Calculated properties

Q: What does DFT (LDA) give for the perovskite YGaO3 (001) surface (d_slab = 10.5 Å)?
A: The ionization potential is 6.52 eV.

Q: What does N12-SX give for the Sr2PtH6 (110) surface (Cmce, orthorhombic) (d_slab = 5.1 Å)?
A: The ionization potential is 4.85 eV.

Task: estimate the DFT-HSE06 result for the (10-10) surface of Ti3TaNb2Ru6 (P-3m1) (7.6 Å film).
Answer: calculated electronic band gap 0.00 eV

Q: What does DFT-r2SCAN give for YScPd2 (Immm, orthorhombic)?
A: The compression modulus is 107 GPa.

Task: estimate the DFT-HSE06 result for the CaAuAl (10-10) surface (P-62m, hexagonal) (d_slab = 18.5 Å).
Answer: work function Φ 2.63 eV

Task: estimate the DFT-r2SCAN result for the Cu2P (111) surface (Fm-3m, cubic) (d_slab = 12.5 Å).
Answer: average nearest-neighbor distance 2.319 Å, separation of the film's two opposite outermost atomic planes 10.20 Å and minimum distance between any two atoms 2.244 Å

Task: estimate the DFT-HSE06 result for the Sn2Ge3Se2Te3 (11-20) surface (R3m, rhombohedral) (d_slab = 6.3 Å).
Answer: calculated electronic band gap 1.00 eV

Task: estimate the B3LYP result for MgB4 (Pnma, orthorhombic).
Answer: calculated maximum bandgap in the neighbourhood of the Fermi energy 1.236 eV and calculated energy gap between occupied and unoccupied states 1.236 eV

Task: estimate the rev-vdW-DF2 result for a neutral Bi-on-Ba antisite in Ba2Mg4Sn3Bi (P-4m2) (30-atom cell) (remark: doubtful).
Answer: N(E) within ~0.4 eV of E_F 0.264 states/eV per atom

Q: What does DFT-r2SCAN give for the Au3Ag7 (001) surface (C2/m, monoclinic) (d_slab = 14.3 Å)?
A: The work function Φ is 4.42 eV.

Task: estimate the HSE12s result for W2Mo3S2Se8 (Cm, monoclinic) (remark: doubtful).
Answer: average electron effective mass 0.59 m_e

Task: estimate the PBEsol+SOC result for the Rh4Co (110) surface (I4/m, tetragonal) (d_slab = 4.2 Å).
Answer: N(E) within ~0.2 eV of E_F 2.113 states/eV per atom, largest on-site spin moment 1.960 Bohr magnetons and largest magnitude of the atomic orbital moment μ_L 0.077 Bohr magnetons